* cubic Rh (metallic rhodium) (space group Fm3̄m), (111) cleavage with Re replacing Rh atoms at the fracture plane, Re areal density 4.0 nm⁻², i.e. 1 per 4 in-plane primitive cells, uncharged cell, interlayer spacing 2.19 Å at the cut: r²SCAN (remark: r2SCAN probably overstates the clean faces' magnetism) largest site magnetic moment with the two halves pulled rigidly apart by 1.4 Å 0.39 μB, largest site magnetic moment with the two halves pulled rigidly apart by 2.2 Å 0.47 μB, maximum local magnetic moment at large rigid separation 0.44 μB
* VSi2 (space group P6222), free-standing 0.41 nm thick (10-11) film, 9 atomic layers, both faces Si-terminated and cut 0.60 Å above the next Si layer: r²SCAN (remark: magnetic here, unlike the bulk, perhaps spuriously) maximum atomic magnetic moment 1.36 μB, minimum local magnetic moment (negative if antiparallel to the largest) -0.03 μB, net total of the atom-resolved magnetic moments (11-atom cell) 1.66 μB
* Al3Zr (space group I4/mmm), free-standing 0.81 nm diameter [100] nanowire, D023 structure, 12 atoms per repeat, as Al9Zr3: RPBE on rescaled r2SCAN geometries (remark: functionals differ widely on its moments; its moments gain little, and may vanish with more k-points) maximum atomic magnetic moment 0.06 μB, minimum local magnetic moment (negative if antiparallel to the largest) 0.00 μB, net total of the atom-resolved magnetic moments (12-atom cell) 0.10 μB
* cubic RuAl (ruthenium monoaluminide) (space group Pm3̄m), (110) cleavage with Al replacing Ru atoms at the fracture plane, 1.99 Al per nm² (1 per 4 primitive surface cells), neutral cell, cut between atomic planes 2.11 Å apart, Ru and Al outermost on both faces: r²SCAN (remark: r2SCAN probably overstates the clean faces' magnetism) largest site magnetic moment with the two halves pulled rigidly apart by 0.55 Å 0.22 μB, largest site magnetic moment with the two halves pulled rigidly apart by 0.65 Å 0.27 μB, largest site magnetic moment with the two halves pulled rigidly apart by 0.9 Å 0.35 μB, largest site magnetic moment with the two halves pulled rigidly apart by 1.4 Å 0.40 μB, largest site magnetic moment with the two halves pulled rigidly apart by 2.2 Å 0.41 μB, maximum local magnetic moment at large rigid separation 0.41 μB